Simulation summary

[r²SCAN] As2Cs2MoO9 [P-1]: 5p orbital population per Cs atom (occupied states) = 6.0, Cs 5p-band center vs. VBM (occupied states) = -5.54 eV, 4d orbital population per Mo atom (occupied states) = 3.4, Mo 4d-band center vs. VBM (occupied states) = -3.87 eV, 4s orbital population per As atom (occupied states) = 0.5, As 4s-band center vs. VBM (occupied states) = -8.23 eV
[r²SCAN] La3Co2Sn4 [C2/m]: 5d orbital population per La atom (occupied states) = 2.3, centre of gravity of the occupied La 5d states with respect to the Fermi energy = -2.03 eV, 4f orbital population per La atom (occupied states) = 0.1, centre of gravity of the occupied La 4f states with respect to the Fermi energy = -1.50 eV, 3d orbital population per Co atom (occupied states) = 7.7, centre of gravity of the occupied Co 3d states with respect to the Fermi energy = -2.29 eV
[r²SCAN] Rh5RuTa6 [Immm]: CIE L* = 79, colour parameter a* = -4, b* = -2, CIELAB chroma = 4
[r²SCAN] Ge2NiSc6 [P-62m]: saturation magnetization = 0.20 T, spin polarization ratio at the Fermi level = 72 %